Simulation summary

formula	symmetry	method	result
Sc2BiSbO8	Cmmm, no. 65	GGA-PBEsol	hole mass (harmonic mean over directions) 1.641 m_e; shear modulus (Hill average) 81.91 GPa; Young's modulus (Hill average) 212.1 GPa; Poisson's ratio (Hill average) 0.295; longitudinal speed of sound in a polycrystal 6.777 km/s; transverse speed of sound in a polycrystal 3.657 km/s
LiCuGa2Se2S2	C2	rMS-RPBEl	hole mass (harmonic mean over directions) 0.750 m_e